bare TiN(100), reaction Mo(PhEt)2 → C16H19Mo* + H* (by C-H scission, on the surface's metal atoms; Mo(PhEt)2 = bis(ethylbenzene)molybdenum) at a full inhibitor layer of trimethoxy(propyl)silane (bound by Si(nPr)(OMe)3 → SiC5H13O2* + CH3O*; 1.7 per nm²), 1.78 nm² cell / rev-vdW-DF2//r2SCAN+rVV10 (remark: not checked against measurements; an unconfirmed saddle) / TS energy relative to separated reactants: 1.72 eV / barrier height measured from the adsorbed state: 2.20 eV / inhibitor-induced shift in transition-state energy (inhibited minus uninhibited surface, each at its best site): 1.53 eV
amorphous SiO2 with 4.1 OH per nm², reaction O-H* + RuO4 → O-RuO3(OH)* at a full inhibitor layer of pivalic acid (bound by tBuCOOH + OH* → C5H9O2* + H2O; 2.8 per nm²), less one molecule per cell,, 1.45 nm² cell / HSE06-D3(BJ)//r2SCAN+rVV10 (remark: not checked against measurements; one patch of a glass that a learned potential made; the slab has a lower form) / TS energy relative to separated reactants: 0.95 eV / barrier height measured from the adsorbed state: 1.54 eV / inhibitor-induced shift in transition-state energy (inhibited minus uninhibited surface, each at its best site): 0.14 eV
wurtzite CoO(0001) with 5.7 bridging OH per nm² (a model of cobalt's native oxide), reaction [C2H3O2]* + Hf(NMe2)4 → NMe2* + [C2H3O2]Hf(NMe2)3* (Hf(NMe2)4 = tetrakis(dimethylamido)hafnium) at a full inhibitor layer of acetic acid (bound by AcOH + OH* → C2H3O2* + H2O; 5.7 per nm²), less one molecule per cell,, 1.40 nm² cell / rev-vdW-DF2//r2SCAN+rVV10 (remark: not checked against measurements; other bonds change too; the top may be a constrained point on the way into the layer; this method nearly closes the oxide's gap) / TS energy relative to separated reactants: 1.91 eV
clean W(110), reaction MoCl5 → MoCl4* + Cl* at a full inhibitor layer of diethyl sulfide (bound by Et2S → C2H5S* + C2H5*; 2.7 per nm²), 1.48 nm² supercell / optB88-vdW//r2SCAN+rVV10 (remark: not checked against measurements; from a constrained structure, not a true saddle; the inhibitors move aside, over an unknown barrier) / TS energy relative to separated reactants: -2.64 eV / barrier height measured from the adsorbed state: 0.91 eV / inhibitor-induced shift in transition-state energy (inhibited minus uninhibited surface, each at its best site): 3.35 eV
clean Ru(0001), reaction Hf(NMe2)4 → C8H23HfN4* + H* (by C-H scission; Hf(NMe2)4 = tetrakis(dimethylamido)hafnium) at a full inhibitor layer of iodoethane (bound by EtI → C2H4* + I* + ½ H2; 2.5 per nm²), less one molecule per cell,, 1.57 nm² supercell / r2SCAN+rVV10 (remark: not checked against measurements; the inhibitors move aside, over an unknown barrier) / TS energy relative to separated reactants: -0.72 eV / barrier height measured from the adsorbed state: 0.55 eV / inhibitor-induced shift in transition-state energy (inhibited minus uninhibited surface, each at its best site): 2.85 eV
a-Zn2SiO4, reaction Zn-O + H2O → Zn-OH + H-O of one molecule with one Zn-O bond, single typical site, bond length 2.07 Å, first shell of target Zn: 5 O, of leaving O: 1 Si and 3 Zn, angles to the bond at O: 96°, 117°, 121° / r2SCAN on r2SCAN+rVV10 geometries (remark: barely checked against measurements; a learned potential made the glass; other bonds change too; probably about 0.2 eV too low, to judge by coupled cluster on molecules; the search is unsure in glasses with a metal; a higher saddle may lie on the way) / transition-state energy relative to the gas-phase molecule and pristine glass: 1.41 eV / barrier to reaction from the molecule's energetically most favourable state beside the bond: 0.65 eV
Cu2O(100) with 5.6 bridging OH/nm² (model of native copper oxide), reaction [C2H5O]* + Hf(NMe2)4 → NMe2* + [C2H5O]Hf(NMe2)3 (Hf(NMe2)4 = tetrakis(dimethylamido)hafnium) at a full inhibitor layer of ethanol (bound by EtOH + OH* → C2H5O* + H2O; 5.6 per nm²), 1.43 nm² supercell / r2SCAN+rVV10 (remark: not checked against measurements; a higher saddle may lie on the way; from a constrained structure, not a true saddle) / TS energy relative to separated reactants: 1.35 eV / barrier height measured from the adsorbed state: 1.94 eV
a-Si3N4 slab terminated by NH2 (4.3 nm⁻²) and NH (4.3 nm⁻²), reaction Ru(tmm)(CO)3 → Ru(tmm)(CO)2* + CO (Ru(tmm)(CO)3 = tricarbonyl(trimethylenemethane)ruthenium) at a full inhibitor layer of butylamine (bound by BuNH2 → C4H11N*; 1.7 per nm²), 1.16 nm² supercell / ωB97M-V//r2SCAN+rVV10 (remark: not checked against measurements; an unconfirmed saddle; its edge-sharing tetrahedra may be unusually reactive; one patch of a glass that a learned potential made; the reference layer relaxed to a lower form; the slab has a lower form) / TS energy relative to separated reactants: 0.97 eV / barrier height measured from the adsorbed state: 1.84 eV / inhibitor-induced shift in transition-state energy (inhibited minus uninhibited surface, each at its best site): 0.12 eV
hydroxylated m-ZrO2(-111) with 4.5 × 10¹⁴ bridging OH/cm², reaction [C2H5O]* + HfCl4 → Cl* + [C2H5O]HfCl3* at a full inhibitor layer of ethanol (bound by EtOH + OH* → C2H5O* + H2O; 4.5 per nm²), 1.33 nm² supercell / HSE06-D3(BJ)//r2SCAN+rVV10 (remark: not checked against measurements; from a constrained structure, not a true saddle) / TS energy relative to separated reactants: -0.73 eV
bare Cu(111), reaction [C6H6N]* + HfCp(NMe2)3 → NMe2* + [C6H6N]Hf(C5H5)(NMe2)2 (HfCp(NMe2)3 = (cyclopentadienyl)tris(dimethylamido)hafnium) at a full inhibitor layer of aniline (bound by aniline → C6H6N* + ½ H2; 5.4 per nm²), 1.48 nm² cell / rev-vdW-DF2//r2SCAN+rVV10 (remark: not checked against measurements; a surface atom is drawn up, over an unknown barrier; an inhibitor lifts off the surface, over an unknown barrier; from a constrained structure, not a true saddle) / TS energy relative to separated reactants: 2.19 eV / barrier height measured from the adsorbed state: 2.72 eV
amorphous Si42C10O64 cell representing H-free SiOC with 9 at.% C, reaction Si-C + H2 → Si-H + H-C of one molecule with one Si-C bond, one representative site: d(Si–C) = 1.89 Å, attacked Si neighbors 2 O + 2 C, leaving C neighbors 4 Si, ∠Si–C–Si = 84°, 103°, 112° from this bond / r2SCAN on r2SCAN+rVV10 geometries (remark: barely checked against measurements; the glass is a bond-switching model; other bonds change too; probably about 0.2 eV too low, to judge by coupled cluster on molecules) / transition-state energy relative to the gas-phase molecule and pristine glass: 3.16 eV / barrier to reaction from the molecule's energetically most favourable state beside the bond: 2.83 eV
amorphous Al2O3 surface bearing 7.2 OH groups per nm², reaction O-H* + WF6 → O-WF5* + HF at a full inhibitor layer of acetic acid (bound by AcOH + OH* → C2H3O2* + H2O; 5.4 per nm²), 1.11 nm² supercell / ωB97M-V//r2SCAN+rVV10 (remark: not checked against measurements; an unconfirmed saddle; one patch of a glass that a learned potential made; the reference layer relaxed to a lower form; the slab has a lower form) / TS energy relative to separated reactants: 2.08 eV / barrier height measured from the adsorbed state: 2.58 eV / inhibitor-induced shift in transition-state energy (inhibited minus uninhibited surface, each at its best site): 2.74 eV
amorphous TiO2 surface bearing 4.1 OH groups per nm², reaction MoCl5 → MoCl4* + Cl* at a full inhibitor layer of butanethiol (bound by BuSH + OH* → C4H9S* + H2O; 2.7 per nm²), 1.46 nm² supercell / HSE06-D3(BJ)//r2SCAN+rVV10 (remark: not checked against measurements; from a constrained structure, not a true saddle; one patch of a glass that a learned potential made) / TS energy relative to separated reactants: -0.83 eV / barrier height measured from the adsorbed state: 1.00 eV / inhibitor-induced shift in transition-state energy (inhibited minus uninhibited surface, each at its best site): 0.74 eV
amorphous SiC:H with a hydrogen content of 42 at.% (simulation cell Si40C44H60), reaction Si-Si + H2O → Si-OH + H-Si of one molecule with one Si-Si bond, at one 2.49 Å bond picked for a low product, with the attacked Si bonded to 1 H, 2 C and 1 Si, and the leaving Si to 3 C and 1 Si at angles of 98°, 107° and 135° to the bond / rev-vdW-DF2 on r2SCAN+rVV10 geometries (remark: barely checked against measurements; the glass is a bond-switching model; probably about 0.2 eV too low, to judge by coupled cluster on molecules) / transition-state energy relative to the gas-phase molecule and pristine glass: 1.67 eV / barrier to reaction from the molecule's energetically most favourable state beside the bond: 1.83 eV
amorphous Ta2O5 with 4.7 OH per nm², reaction O-[C3H9Si]* + Hf(NMe2)4 → O-Hf(NMe2)3* + [C3H9Si]NMe2 (Hf(NMe2)4 = tetrakis(dimethylamido)hafnium) at a full inhibitor layer of (dimethylamino)trimethylsilane (bound by SiMe3(NMe2) + H* → SiC3H9* + C2H7N; 3.9 per nm²), 1.27 nm² cell / rev-vdW-DF2//r2SCAN+rVV10 (remark: not checked against measurements; from a constrained structure, not a true saddle; one patch of a glass that a learned potential made; the slab has a lower form) / TS energy relative to separated reactants: 2.69 eV / barrier height measured from the adsorbed state: 3.31 eV
clean Mo(110), reaction MoOF4 → MoF4* + O* at a full inhibitor layer of acetylacetone (enol) (bound by Hacac → C5H7O2* + ½ H2; 3.3 per nm²), 1.54 nm² supercell / optB88-vdW//r2SCAN+rVV10 (remark: not checked against measurements; from a constrained structure, not a true saddle) / TS energy relative to separated reactants: 0.24 eV / inhibitor-induced shift in transition-state energy (inhibited minus uninhibited surface, each at its best site): 3.80 eV
amorphous HfO2 surface bearing 6.7 OH groups per nm², reaction O-H* + HfCp(NMe2)3 → O-Hf(C5H5)(NMe2)2* + HNMe2 (HfCp(NMe2)3 = (cyclopentadienyl)tris(dimethylamido)hafnium) at a full inhibitor layer of benzenethiol (bound by PhSH + OH* → C6H5S* + H2O; 4.2 per nm²), less one molecule per cell,, 1.19 nm² supercell / HSE06-D3(BJ)//r2SCAN+rVV10 (remark: not checked against measurements; a surface atom is drawn up, over an unknown barrier; from a constrained structure, not a true saddle; one patch of a glass that a learned potential made; the true top may be higher) / TS energy relative to separated reactants: 0.02 eV / barrier height measured from the adsorbed state: 0.98 eV / inhibitor-induced shift in transition-state energy (inhibited minus uninhibited surface, each at its best site): 1.77 eV
Si(111) with one H on each top Si atom, etch step Cl(g) → Cl (on the site's own Si), with the surface's Si-Si (the named bond) parted (the first reaction of Cl• near the Si-Si back bond of (*Si)2SiCl2; once the site has reacted with 1 HCl), 1.15 nm² surface cell / rev-vdW-DF2//r2SCAN+rVV10 (remark: r2SCAN+rVV10 missed its lab check on barriers; a barrierless path may exist; another bond may react more easily; its electronic state is in doubt; semilocal DFT tends to lower or remove radicals' barriers; the etchant has already bound at the start; the path was followed in a higher electronic state; the saddle may be that of another motion; without the halogen atom's spin-orbit coupling) / TS energy relative to separated reactants: -1.33 eV